DFT results

At the DFT (r2SCAN) level, BaLi3MnN3 (R-3, No. 148) shows an electron density of states mass of 11 m_e, an effective density of conduction states at 300 K of 8.7e+20 per cm³, a distance to the next conduction band of its spin of 0.01 eV, a hole mass of 6.8 m_e, a hole density of states mass of 10 m_e and an effective density of valence states at 300 K of 8.2e+20 per cm³.
According to r2SCAN+rVV10, CrCu2Se4 (I-42m, No. 121) has an electron density of states mass of 1.6 m_e, an effective density of conduction states at 300 K of 4.9e+19 per cm³, a distance to the next conduction band of 0.04 eV, a hole mass of 0.79 m_e, a hole density of states mass of 2.6 m_e and an effective density of valence states at 300 K of 1e+20 per cm³.
At the r2SCAN+rVV10 level, Ac2PuS6Tl3 (C2/m, No. 12) shows an electron density of states mass of 13 m_e, an effective density of conduction states at 300 K of 1.2e+21 per cm³, a distance to the next conduction band of its spin of 0.06 eV, a hole density of states mass of 19 m_e, an effective density of valence states at 300 K of 2.1e+21 per cm³ and a distance to the next valence band of its spin of 0.14 eV.
At the r2SCAN+rVV10 level, Li2PaSe4Tl2 (C2/m, No. 12) shows an electron density of states mass of 9.7 m_e, an effective density of conduction states at 300 K of 7.5e+20 per cm³, a distance to the next conduction band of its spin of 0.00 eV, a hole density of states mass of 21 m_e, an effective density of valence states at 300 K of 2.4e+21 per cm³ and a distance to the next valence band of its spin of 1.21 eV.
At the r2SCAN+rVV10 level, Br8NpTlZn2 (R-3, No. 148) shows an electron density of states mass of 16 m_e, an effective density of conduction states at 300 K of 1.7e+21 per cm³, a distance to the next conduction band of its spin of 0.10 eV, a distance to the conduction bottom of the other spin of 0.79 eV, a hole density of states mass of 14 m_e and an effective density of valence states at 300 K of 1.3e+21 per cm³.
According to DFT (r2SCAN), MgZnS2 (Cm) has an electron density of states mass of 0.24 m_e, an effective density of conduction states at 300 K of 3e+18 per cm³, a distance to the next conduction band of 0.96 eV, a hole mass of 1.2 m_e, a hole density of states mass of 2.9 m_e and an effective density of valence states at 300 K of 1.2e+20 per cm³.
According to DFT (r2SCAN), CaMgSnF6 (P312) has an electron density of states mass of 0.85 m_e, an effective density of conduction states at 300 K of 2e+19 per cm³, a distance to the next conduction band of 1.43 eV, a hole mass of 1.9 m_e, a hole density of states mass of 3.1 m_e and an effective density of valence states at 300 K of 1.4e+20 per cm³.
According to r2SCAN+U+rVV10, CsI6MgV (C2, No. 5) has an electron density of states mass of 2.9 m_e, an effective density of conduction states at 300 K of 1.3e+20 per cm³, a distance to the next conduction band of its spin of 1.04 eV, a distance to the conduction bottom of the other spin of 1.34 eV, a hole mass of 2.0 m_e and a hole density of states mass of 1.9 m_e.
According to DFT (r2SCAN), Ca2N4TaY (P2/m, No. 10) has an electron density of states mass of 0.38 m_e, an effective density of conduction states at 300 K of 5.9e+18 per cm³, a distance to the next conduction band of 2.43 eV, a hole mass of 0.50 m_e, a hole density of states mass of 0.52 m_e and an effective density of valence states at 300 K of 9.4e+18 per cm³.
At the DFT (r2SCAN) level, KO6Rb3Te2 (P-3m1, No. 164) shows an electron density of states mass of 2.1 m_e, an effective density of conduction states at 300 K of 7.4e+19 per cm³, a distance to the next conduction band of 0.77 eV, a hole mass of 9.7 m_e, a hole density of states mass of 8.2 m_e and an effective density of valence states at 300 K of 5.9e+20 per cm³.
According to r2SCAN+rVV10, C18H10F4 (P-1, No. 2) has an electron density of states mass of 3.9 m_e, an effective density of conduction states at 300 K of 1.9e+20 per cm³, a distance to the next conduction band of 0.79 eV, a hole mass of 3.1 m_e, a hole density of states mass of 5.3 m_e and an effective density of valence states at 300 K of 3.1e+20 per cm³.
At the DFT (r2SCAN) level, BLaS3 (C2/m, No. 12) shows an electron density of states mass of 3.9 m_e, an effective density of conduction states at 300 K of 1.9e+20 per cm³, a distance to the next conduction band of 0.02 eV, a hole mass of 0.92 m_e, a hole density of states mass of 2.5 m_e and an effective density of valence states at 300 K of 9.7e+19 per cm³.
At the r2SCAN+rVV10 level, KS6TaU (P312, No. 149) shows an electron density of states mass of 23 m_e, an effective density of conduction states at 300 K of 2.8e+21 per cm³, a distance to the next conduction band of 0.00 eV, a hole mass of 1.0 m_e, a hole density of states mass of 1.5 m_e and an effective density of valence states at 300 K of 4.7e+19 per cm³.
At the DFT (r2SCAN) level, AgAl5Se8 (C2) shows an electron density of states mass of 0.27 m_e, an effective density of conduction states at 300 K of 3.5e+18 per cm³, a distance to the next conduction band of 0.35 eV, a hole mass of 1.5 m_e, a hole density of states mass of 2.0 m_e and an effective density of valence states at 300 K of 6.9e+19 per cm³.
According to DFT (r2SCAN), C3N6Sc2 (R-3c, No. 167) has an electron density of states mass of 8.7 m_e, an effective density of conduction states at 300 K of 6.4e+20 per cm³, a distance to the next conduction band of 0.00 eV, a hole mass of 2.5 m_e, a hole density of states mass of 14 m_e and an effective density of valence states at 300 K of 1.3e+21 per cm³.
According to DFT (r2SCAN), F7ScSn (P21/c, No. 14) has an electron density of states mass of 1.2 m_e, an effective density of conduction states at 300 K of 3.3e+19 per cm³, a distance to the next conduction band of 0.17 eV, a hole density of states mass of 28 m_e, an effective density of valence states at 300 K of 3.6e+21 per cm³ and a distance to the next valence band of 0.00 eV.
According to DFT (r2SCAN), Rb2HfO2(OH)2 (C2/m) has an electron density of states mass of 0.46 m_e, an effective density of conduction states at 300 K of 7.9e+18 per cm³, a distance to the next conduction band of 0.44 eV, a hole mass of 2.2 m_e, a hole density of states mass of 6.9 m_e and an effective density of valence states at 300 K of 4.5e+20 per cm³.
According to DFT (r2SCAN), SrCaO2 (I41/amd) has an electron density of states mass of 0.66 m_e, an effective density of conduction states at 300 K of 1.3e+19 per cm³, a distance to the next conduction band of 0.00 eV, a hole mass of 1.5 m_e, a hole density of states mass of 6.2 m_e and an effective density of valence states at 300 K of 3.9e+20 per cm³.
At the DFT (r2SCAN) level, Al3Ca3O14SbSi2 (P321, No. 150) shows an electron density of states mass of 0.52 m_e, an effective density of conduction states at 300 K of 9.5e+18 per cm³, a distance to the next conduction band of 2.21 eV, a hole mass of 7.7 m_e, a hole density of states mass of 9.7 m_e and an effective density of valence states at 300 K of 7.6e+20 per cm³.
According to DFT (r2SCAN), B3Ba3InO9 (R-3, No. 148) has an electron density of states mass of 0.66 m_e, an effective density of conduction states at 300 K of 1.3e+19 per cm³, a distance to the next conduction band of 1.38 eV, a hole mass of 12 m_e, a hole density of states mass of 18 m_e and an effective density of valence states at 300 K of 1.9e+21 per cm³.
According to r2SCAN+U, Ba2LaO6W (C2/m, No. 12) has an electron density of states mass of 1.8 m_e, an effective density of conduction states at 300 K of 6.1e+19 per cm³, a distance to the next conduction band of its spin of 0.16 eV, a hole mass of 4.8 m_e, a hole density of states mass of 6.2 m_e and an effective density of valence states at 300 K of 3.8e+20 per cm³.
According to r2SCAN+rVV10, C2H8FN4O4P (Cc, No. 9) has an electron density of states mass of 13 m_e, an effective density of conduction states at 300 K of 1.1e+21 per cm³, a distance to the next conduction band of 0.00 eV, a hole mass of 14 m_e, a hole density of states mass of 20 m_e and an effective density of valence states at 300 K of 2.2e+21 per cm³.
At the DFT (r2SCAN) level, AcBi2O6Y (R3, No. 146) shows an electron density of states mass of 2.4 m_e, an effective density of conduction states at 300 K of 9.3e+19 per cm³, a distance to the next conduction band of 0.40 eV, a hole mass of 2.9 m_e, a hole density of states mass of 9.7 m_e and an effective density of valence states at 300 K of 7.5e+20 per cm³.
At the r2SCAN+rVV10 level, C15H17Cl2NO2 (P-1, No. 2) shows an electron density of states mass of 13 m_e, an effective density of conduction states at 300 K of 1.2e+21 per cm³, a distance to the next conduction band of 0.03 eV, a hole mass of 7.8 m_e, a hole density of states mass of 9.2 m_e and an effective density of valence states at 300 K of 7e+20 per cm³.